Q: What does HSE06@PBE give for Zr2N2O (I4/mmm) (at 4.5 GPa)?
A: The theoretical smallest direct gap is 3.343 eV.